DFT results

Crystal & Symmetry & System & Functional & Result \\
\hline
trigonal SnCu$_2$RaTe$_4$ & P3$_1$21 & temperature: 600, bands: hse06, carriers: electrons, doping: 19 & strained cells' levels (r²SCAN, without spin-orbit coupling) & CBM deformation potential E$_{def}$ 2.3 eV \\
tetragonal MoTiC$_2$ & I4$_1$/amd & - & DFT-r2SCAN & D$_{calc}$ 6.86 g/cm^3; E$_{coh}$ 6.89 eV atom⁻¹; total DOS at the Fermi energy 0.46 per eV per atom \\
hexagonal AlCuPr & P$\bar{6}$2m & - & DFT-r2SCAN & D$_{calc}$ 6.15 g/cm^3; formation energy ΔE$_{cp}$ relative to the most competing phases -3 meV per atom; total DOS at the Fermi energy 0.66 per eV per atom \\
cubic Hf$_3$ScN$_4$ & Pm$\bar{3}$m & - & DFT-r2SCAN & net magnetization 0.00 μ_B/atom \\